Calculations on Fe$_{3}$Na$_{3}$NiO$_{8}$ (space group No. 166) with PBEsol (remark: doubtful) yield a density of states N(E) averaged over approximately E$_{F}$ ± 0.4 eV of 0.549 states/eV per atom, a spin polarization around the Fermi energy of -93.99 % and a largest single-site spin moment (m$_{max}$) of 1.186 Bohr magnetons. With LDA, we obtain for CoPt7Ni6 (space group C2/m) (+1.5% uniaxial strain along [001], other dimensions held) a density of states N(E) averaged over approximately E$_{F}$ ± 0.4 eV of 1.519 states/eV per atom, a spin polarization around the Fermi energy of -27.91 %, a largest single-site spin moment (m$_{max}$) of 1.802 Bohr magnetons, an energy difference ΔE with respect to the unstrained lattice of 3.148 meV atom⁻¹ and a tension-positive uniaxial stress of 5.633 GPa.